{"compound": "Ga₂HgSe₂Te₂", "space_group": "C2", "system": "S dopant on a Te site (STe), 1 in 10", "method": "r²SCAN", "cell parameter a [angstrom]": 8.362, "b lattice parameter [angstrom]": 11.21, "lattice parameter c [angstrom]": 5.968, "⟨d_NN⟩ (dopant site, 3-fold coordination) [angstrom]": 2.416, "ΔV_atom/V_atom [%]": -1.716}